First-principles data

| Compound | Symmetry | Case | Functional | Gd isomer shift relative to the SmPd₃ source [mm/s] | Gadolinium nuclear quadrupole coupling e²Qq [mm/s] | Gd-site Vzz [×10²¹ V/m²] | EFG asymmetry (Gd) |
|---|---|---|---|---|---|---|---|
| GdCuGa₃ | I4mm, #107 | 155Gd Mössbauer spectrum | r²SCAN | 0.63 | 3.68 | 8.36 | 0.00 |
| Gd(SO4)(OH) | P21/c | 155Gd Mössbauer spectrum | r²SCAN | 0.61 | 4.28 | 9.73 | 0.83 |